Simulation summary

pyrite-type SiN$_{2}$, substitutional As impurity at the Si site (As$_\text{Si}$), site fraction 1/8 / LAK / theoretical maximum bandgap in the neighbourhood of the Fermi energy 2.259 eV / theoretical gap between the highest occupied and lowest unoccupied levels 0.000 eV
antifluorite Na$_{2}$Se, substitutional As impurity at the Se site (As$_\text{Se}$), site fraction 1/8 / DD-r2SCANH (remark: doubtful: the k-mesh, or the interpolation on it, may be too coarse) / theoretical maximum bandgap in the neighbourhood of the Fermi energy 1.389 eV / theoretical gap between the highest occupied and lowest unoccupied levels 1.389 eV
Cs$_{2}$PdSb$_{2}$ (C2/c, #15) / DFT-HSE06 / theoretical maximum bandgap in the neighbourhood of the Fermi energy 1.310 eV / theoretical gap between the highest occupied and lowest unoccupied levels 1.310 eV
BaHfP2O8 (C2/m), S substituting for O (site 3 of 3), 1 in 32 / DFT-HSE06 / theoretical maximum bandgap in the neighbourhood of the Fermi energy 5.645 eV / theoretical gap between the highest occupied and lowest unoccupied levels 5.645 eV